DFT results

- yttrium(III) telluride (Fddd, no. 70): WC (remark: doubtful: it includes the strain energy of another functional's geometry) formation energy per atom -1.42 eV atom⁻¹
- Co4Cu3NiP4 (I-42m): DFT (PBEsol) formation energy per atom -0.30 eV atom⁻¹
- Ta₃NbAu₈ (Immm, no. 71): HSE06 hybrid DFT formation energy per atom -0.07 eV atom⁻¹
- Ir3Ni (Pmmm): PET-OMat-S (machine-learned potential) formation energy per atom 0.00 eV atom⁻¹
- Hg2Zn6SeSTe6 (Cm): SevenNet-l3i5 (machine-learned potential) formation energy per atom -0.42 eV atom⁻¹
- BaMgAg (P4/nmm, no. 129): r2SCAN+SOC formation energy per atom -0.19 eV atom⁻¹
- VW₂GeSi₅ (Fmm2, no. 42): r2SCAN+rVV10 (remark: doubtful: it includes the strain energy of another functional's geometry) formation energy per atom -0.30 eV atom⁻¹
- CoAsO₄ (C2/m, no. 12), sheet, 1 ML: DFT-LDA (remark: doubtful: it includes the strain energy of another functional's geometry) formation energy per atom -1.29 eV atom⁻¹
- Al4P2AsSb (P3m1): PBEsol+D3(BJ) (remark: doubtful: it includes the strain energy of another functional's geometry) formation energy per atom -0.29 eV atom⁻¹
- WP4 (C2/c): r2SCAN+SOC formation energy per atom -0.28 eV atom⁻¹
- Nb₂MoGe₆ (C222, no. 21): OFR2 (remark: doubtful: it includes the strain energy of another functional's geometry) formation energy per atom -0.25 eV atom⁻¹
- CuPd₆AuSn₄ (P3̄m1, no. 164): rev-vdW-DF2 (remark: doubtful: it includes the strain energy of another functional's geometry) formation energy per atom -0.21 eV atom⁻¹
- Y4Ir3Au (P4/mmm): MS2 formation energy per atom -0.76 eV atom⁻¹
- Sc₁₀HfZrAg₈ (I4/mmm, no. 139): r2SCAN meta-GGA formation energy per atom -0.22 eV atom⁻¹
- Y₆AsBi₃Sb₂ (C2, no. 5): r2SCAN meta-GGA formation energy per atom -1.33 eV atom⁻¹
- YGaI₄ (C2/m, no. 12), sheet, 1 ML: DFT-LDA (remark: doubtful: it includes the strain energy of another functional's geometry) formation energy per atom -1.33 eV atom⁻¹